Formula	System	Method	Remark	Tensile surface stress along the 7.16 Å in-plane lattice vector (compression negative) [N/m]	Surface stress f_⊥ (perpendicular to the 7.16 Å cell edge, positive for tension) [N/m]	Shear surface stress abs(f_12) (axis 1 along the 7.16 Å lattice vector) [N/m]
a free-standing (101) film of 6 cation layers cut from tetragonal (P42/nmc) Hf0.5Zr0.5O2	indexed on a 3.6 × 3.6 × 5.2 Å cell, Hf and Zr in alternate planes, 1×2 cell, bare	r²SCAN+rVV10	not checked against measurements	3.29	4.63	0.01